Calculated properties

1. a C vacancy near the interface of SiO2 on 4H-SiC(11-20), 3.8 Å into the 4H-SiC from interface 1, at a site bonded to 4 Si: DFT-HSE06 (remark: one site in one model; a metastable level; this method missed its lab check; includes rebonding) E_vert(-1 → -2) − EV in 4H-SiC 3.58 eV, relaxation energy after the vertical transition from charge -1 to -2 0.75 eV, E_vert(-2 → -1) − EV in 4H-SiC 2.22 eV, relaxation energy after the vertical transition from charge -2 to -1 0.61 eV, mass-weighted displacement ΔQ between charge states -1 and -2 3.4 amu^½ Å